Calculated properties

* triclinic La$_5$Al$_3$Ti$_3$O$_{18}$ (P$\bar{1}$, no. 2): HSE06 volume per atom 11.6 Å^3/atom
* tetragonal BaSr$_2$TiO$_5$ (P4/ncc, no. 130), (1 0 0) facet: RPBE (remark: relaxed again to a volume 9% larger than its try's) RPBE ΔE$_{ads}$(*H) -0.39 eV
* Ti3InGa2 (Pmma): r2SCAN maximum atomic magnetic moment μ$_{max}$ 0.52 μB, J$_s$ 0.00 T, absolute value of the spin polarization at E$_F$ 0.00 %, min(E$_{non}$-FM) − E$_{FM}$ -4 meV per magnetic atom
* Be8Hg30MgSe40Tc (P1): r²SCAN+rVV10 volume per atom 25.9 Å^3/atom
* orthorhombic Ac$_3$Pb$_4$ (Cmcm, no. 63): r²SCAN+rVV10 ΔE$_f$ -0.72 eV atom⁻¹
* anti-ThCr2Si2-type La$_2$BiO$_2$: r2SCAN volume per atom 23.7 Å^3/atom
* A15 V$_3$Ni, (1 1 1) facet: r2SCAN electron work function 3.95 eV
* triclinic ordered Hf$_{0.75}$Zr$_{0.25}$O$_2$ (P1, no. 1): r2SCAN modulus of rigidity 100 GPa, tensile modulus 258 GPa
* orthorhombic CsNO$_3$ (Pmmn, no. 59), (2 0 1) facet: r²SCAN+rVV10 surface energy per unit area 0.27 J/m2
* monoclinic Dy$_{15}$H$_4$O$_{15}$F$_{11}$ (Cm, no. 8), Ca incorporated on the Dy sublattice: the study of a defect (r²SCAN, against HSE06's band edges) dopant E$_{form}$ (mid-gap Fermi level) 2.02 eV
* orthorhombic CoMnO$_4$ (Pmc2$_1$, no. 26): r²SCAN+U+rVV10 sliding energy barrier 1.79 meV Å⁻², interlayer slip barrier (harder-to-shear interface if there are two) 1.79 meV Å⁻²
* Hg3Cd7F20 (C2/m), (100) surface: r²SCAN+rVV10 surface energy per unit area 0.58 J/m2
* FeMo3S4 (P-1), neutral Mo vacancy: r2SCAN M$_{tot}$(with vacancy) − M$_{tot}$(pristine) 0.00 μB
* hexagonal Nb$_{16}$Sn$_5$C$_{12}$ (P$\bar{6}$m2, no. 187): r²SCAN+rVV10 volume per atom 13.8 Å^3/atom
* monoclinic WGa$_{31}$Sn$_8$Sb$_{16}$Te$_8$ (Cm, no. 8): r²SCAN+rVV10 ΔE$_f$ -0.12 eV atom⁻¹
* tetragonal VW$_2$O$_6$ (P4$_2$/mnm, no. 136), (1 0 0) facet: r2SCAN surface energy per unit area 1.27 J/m2